zinc-blende Ge₀.₅Si₀.₅, O dopant on a Ge site, charge state -1, 1 unpaired e⁻, O relaxed off-site like an interstitial next to a vacancy, ordered model, free-carrier scattering excluded, Nd = 1×10²⁰ cm⁻³; HSE06 (partly with r²SCAN force constants) + T-matrix and Boltzmann transport (remark: the same calculation in r2SCAN missed its lab check on dopants that give free carriers; leaves out scattering by the defect's spin or reorientation; from a small supercell, whose images affect the defect strongly; the real, disordered material conducts heat much less well); lattice thermal conductivity at 300 K with defect scattering from the mass difference only 89.6 W/mK; LTC at 300 K with the defect modelled solely by changes in interatomic force constants 32.4 W/mK
gallium nitride, Na dopant on a Ga site, charge state +1, 3 unpaired electrons, free-carrier scattering neglected, defect concentration 1 × 10²⁰ cm⁻³, directionally averaged; r²SCAN + T-matrix and Boltzmann transport (remark: this method missed its lab check on dopants that give free carriers; leaves out scattering by the defect's spin or reorientation; the change in the bonds probably reaches beyond the atoms calculated; sensitive to a small gap between the defect's levels); lattice thermal conductivity at 300 K with defect scattering from the mass difference only 173 W/mK
silicon, Al interstitial defect, charge state +2, 1 unpaired electron, free-carrier scattering neglected, defect concentration 1 × 10²⁰ cm⁻³; r²SCAN + T-matrix and Boltzmann transport (remark: this method missed its lab check on dopants that give free carriers; leaves out scattering by the defect's spin or reorientation); lattice thermal conductivity at 300 K with defect scattering from force-constant changes only (defect mass neglected) 128 W/mK
m-zirconia, vacancy on the O sublattice, 4-fold coordinated O site, charge state 0, isotropic average; r²SCAN + T-matrix and Boltzmann transport (remark: this method missed its lab check; the host's anharmonic force constants fit less well than usual; a lower structure may have been missed; this charge state may not be the stable one); κL at 300 K with 1 × 10¹⁷ defects/cm³ 10.8 W/mK; phonon thermal conductivity at 300 K and a defect density of 1 × 10¹⁸ cm⁻³ 10.8 W/mK; phononic thermal conductivity at 300 K with 1 × 10¹⁹ defects per cubic centimetre 10.7 W/mK; κph (T = 300 K, N_def = 1 × 10²⁰ cm⁻³) 10.3 W/mK; phonon thermal conductivity at 300 K and a defect density of 1 × 10²¹ cm⁻³ 7.84 W/mK
3C-silicon carbide, Co dopant on a Si site, charge state q = 0, spin S = 1/2; PBEsol (partly with r²SCAN force constants) + T-matrix and Boltzmann transport (remark: the same calculation in r2SCAN missed its lab check; leaves out scattering by the defect's spin or reorientation; rough, as it's largely extrapolated to long waves; rough, as its spin state depends on the k-points; rough, as an atom is too loosely held to be harmonic); phonon thermal conductivity at 300 K and a defect density of 1 × 10²¹ cm⁻³ 16.1 W/mK
indium gallium zinc oxide in R3m, Y dopant on a Zn site, ordered host, 1×10²⁰ defects per cm³ in charge state +1, excluding free-carrier scattering; r²SCAN + T-matrix and Boltzmann transport (remark: this method missed its lab check on dopants that give free carriers; the defect's scattering is probably a little low; the real, disordered material conducts heat much less well); κL ∥ c at 300 K 14.4 W/mK
aluminum antimonide, Na dopant on an Al site, net charge -2 per defect, number density 1 x 10^20/cm^3, scattering by free charge carriers excluded; r²SCAN + T-matrix and Boltzmann transport (remark: this method missed its lab check on dopants that give free carriers); lattice thermal conductivity at 300 K with defect scattering from the mass difference only 62.1 W/mK
alpha-alumina, Fe interstitial defect, charge state +1, 3 unpaired electrons, free-carrier scattering neglected, defect concentration 1 × 10²⁰ cm⁻³; r²SCAN + T-matrix and Boltzmann transport (remark: this method missed its lab check on dopants that give free carriers; the defect's scattering is probably a little low; leaves out scattering by the defect's spin or reorientation); κ_lat perpendicular to c at 300 K 27.6 W/mK; κL ∥ c at 300 K 29.2 W/mK
monoclinic hafnium oxide, P dopant on an O site, 3-fold O site, q = +1, relaxed to an off-site P_i–V_O-like geometry, no phonon–carrier scattering, defect density 1e20 cm⁻³, isotropic average; PBEsol (partly with r²SCAN force constants) + T-matrix and Boltzmann transport (remark: the same calculation in r2SCAN missed its lab check on dopants that give free carriers; the defect's scattering is probably a little low; the host's anharmonic force constants fit less well than usual); LTC at 300 K with the defect modelled solely by changes in interatomic force constants 10.0 W/mK
gallium phosphide, B interstitial defect, q = +1, without phonon-carrier scattering; PBEsol (partly with r²SCAN force constants) + T-matrix and Boltzmann transport (remark: the same calculation in r2SCAN missed its lab check on dopants that give free carriers; the defect's scattering is probably a little low; from a small supercell, whose images affect the defect strongly); κL at 300 K with 1 × 10¹⁷ defects/cm³ 95.8 W/mK; phonon thermal conductivity at 300 K and a defect density of 1 × 10¹⁸ cm⁻³ 87.3 W/mK; phononic thermal conductivity at 300 K with 1 × 10¹⁹ defects per cubic centimetre 57.0 W/mK; κph (T = 300 K, N_def = 1 × 10²⁰ cm⁻³) 25.6 W/mK; phonon thermal conductivity at 300 K and a defect density of 1 × 10²¹ cm⁻³ 9.83 W/mK
alpha-beryllium oxide, B interstitial defect, direction-averaged, q = +3, n_def = 1e20 cm⁻³, carrier-phonon scattering not included; PBEsol (partly with r²SCAN force constants) + T-matrix and Boltzmann transport (remark: the same calculation in r2SCAN missed its lab check on dopants that give free carriers; the defect's scattering is probably a little low); lattice thermal conductivity at 300 K with defect scattering from force-constant changes only (defect mass neglected) 159 W/mK
indium arsenide, vanadium dopant on an In site, neutral charge state, spin moment 2 μB, defect density 1×10²⁰ cm⁻³; PBEsol (partly with r²SCAN force constants) + T-matrix and Boltzmann transport (remark: the same calculation in r2SCAN missed its lab check; leaves out scattering by the defect's spin or reorientation; the host's gap nearly or wholly closes in this functional); lattice thermal conductivity κL at 300 K for a boundary mean free path of 20 nm 2.67 W/mK; lattice thermal conductivity κL at 300 K for a boundary mean free path of 100 nm 5.23 W/mK; lattice thermal conductivity κL at 300 K for a boundary mean free path of 1000 nm 9.75 W/mK
zinc telluride, In dopant on a Zn site, q = +1, without phonon-carrier scattering; r²SCAN + T-matrix and Boltzmann transport (remark: this method missed its lab check on dopants that give free carriers; the defect's scattering is probably a little low; the change in the bonds probably reaches beyond the atoms calculated); κL at 300 K with 1 × 10¹⁷ defects/cm³ 18.1 W/mK; phonon thermal conductivity at 300 K and a defect density of 1 × 10¹⁸ cm⁻³ 18.1 W/mK; phononic thermal conductivity at 300 K with 1 × 10¹⁹ defects per cubic centimetre 17.8 W/mK; κph (T = 300 K, N_def = 1 × 10²⁰ cm⁻³) 15.9 W/mK; phonon thermal conductivity at 300 K and a defect density of 1 × 10²¹ cm⁻³ 9.18 W/mK
diamond-cubic Ge in Fd-3m, Cr on Ge's site, neutral, 2 unpaired electrons, 1e20 defects/cm³; r²SCAN + T-matrix and Boltzmann transport (remark: this method missed its lab check; leaves out scattering by the defect's spin or reorientation); lattice thermal conductivity κL at 300 K for a boundary mean free path of 20 nm 6.86 W/mK; lattice thermal conductivity κL at 300 K for a boundary mean free path of 100 nm 13.1 W/mK; lattice thermal conductivity κL at 300 K for a boundary mean free path of 1000 nm 22.0 W/mK
rutile tin dioxide, Mg dopant on a Sn site, charge state -1, 1 unpaired electron, free-carrier scattering neglected, defect concentration 1 × 10²⁰ cm⁻³; r²SCAN + T-matrix and Boltzmann transport (remark: this method missed its lab check on dopants that give free carriers; the defect's scattering is probably a little low; leaves out scattering by the defect's spin or reorientation; the change in the bonds probably reaches beyond the atoms calculated; sensitive to a small gap between the defect's levels); κ_lat perpendicular to c at 300 K 29.1 W/mK; κL ∥ c at 300 K 39.3 W/mK
zinc oxide, Co dopant on a Zn site, charge state +1, 4 unpaired electrons, free-carrier scattering neglected, defect concentration 1 × 10²⁰ cm⁻³, directionally averaged; r²SCAN + T-matrix and Boltzmann transport (remark: this method missed its lab check on dopants that give free carriers; leaves out scattering by the defect's spin or reorientation; the change in the bonds probably reaches beyond the atoms calculated); lattice thermal conductivity at 300 K with defect scattering from the mass difference only 47.9 W/mK
beta-Si3N4 in P63/m, H on N's site, 2c (on the threefold axis) N site, charge -2, H relaxed off the site, like an interstitial beside a vacancy, no free-carrier scattering, 1e20 defects/cm³, averaged over directions; HSE06 (partly with r²SCAN force constants) + T-matrix and Boltzmann transport (remark: the same calculation in r2SCAN missed its lab check on dopants that give free carriers; this method makes the pure crystal's conductivity far too high; rough, as an atom is too loosely held to be harmonic); lattice thermal conductivity at 300 K with defect scattering from the mass difference only 191 W/mK
cubic diamond (carbon), substitutional Co, net charge: -2, unpaired electrons: 3, free-carrier scattering omitted; PBEsol (partly with r²SCAN force constants) + T-matrix and Boltzmann transport (remark: the same calculation in r2SCAN missed its lab check on dopants that give free carriers; leaves out scattering by the defect's spin or reorientation; rough, as it's largely extrapolated to long waves; from a small supercell, whose images affect the defect strongly); phonon thermal conductivity at 300 K and a defect density of 1 × 10²¹ cm⁻³ 178 W/mK
bixbyite In2O3 in Ia-3, Si on O's site, charge +4, Si relaxed off the site, like an interstitial beside a vacancy, no free-carrier scattering; PBEsol (partly with r²SCAN force constants) + T-matrix and Boltzmann transport (remark: the same calculation in r2SCAN missed its lab check on dopants that give free carriers; the defect's scattering is probably a little low; rough, as it's largely extrapolated to long waves); phonon thermal conductivity at 300 K and a defect density of 1 × 10²¹ cm⁻³ 2.73 W/mK
zinc-blende aluminum phosphide, La dopant on an Al site, 1 × 10²⁰ neutral defects per cubic centimeter; PBEsol (partly with r²SCAN force constants) + T-matrix and Boltzmann transport (remark: the same calculation in r2SCAN missed its lab check; from a small supercell, whose images affect the defect strongly); lattice thermal conductivity at 300 K with defect scattering from the mass difference only 37.1 W/mK; LTC at 300 K with the defect modelled solely by changes in interatomic force constants 34.5 W/mK